DFT results

| Crystal | Symmetry | Case | expt. | Functional | Work function Φ [eV] |
|---|---|---|---|---|---|
| AlB2-type titanium diboride | - | (10-11) surface | TiB2 (P6/mmm): work function = 4.1 eV (298 K) | DFT (r2SCAN) | 4.52 |
| CsCl-type FeCo | - | (211) surface | - | DFT (r2SCAN) | 4.22 |
| Ta2MnB2 | P4/mbm, no. 127 | (201) surface | - | DFT (r2SCAN) | 4.51 |
| Y2CS | C2/m | (11-3) surface | - | DFT (r2SCAN) | 2.67 |
| Sc3C4 | P4/mnc, no. 128 | (100) surface | - | DFT (r2SCAN) | 2.64 |
| ZrPo3 | P21/m, no. 11 | (001) surface | - | r2SCAN+rVV10 | 4.76 |
| TaSe3 | P21/m | (20-1) surface | - | r2SCAN+rVV10 | 5.32 |
| YBi2Se4 | R-3m, no. 166 | (0001) surface | - | r2SCAN+D4 | 4.09 |
| WTe | P63/m, no. 176 | (13-40) surface | - | r2SCAN+rVV10 | 5.02 |
| MoBeSi | Fdd2 | (010) surface | - | DFT (PBEsol) | 4.33 |
| V2Mo3H | I-4m2, no. 119 | (118) surface | - | DFT (PBEsol) | 3.97 |
| Hf3AlB8 | P6/mmm, no. 191 | (0001) surface | - | DFT (r2SCAN) | 4.68 |
| YFeB2 | Pnma | (112) surface | - | DFT (r2SCAN) | 3.49 |
| Ag5In12Sn | I422 | (116) surface | - | DFT (r2SCAN) | 4.05 |
| LiNi2Be | Fm-3m, no. 225 | (311) surface, spin-paired calculation | - | DFT (PBEsol) | 3.19 |
| MgNbB4 | Pmmm, no. 47 | (001) surface | - | DFT (r2SCAN) | 3.73 |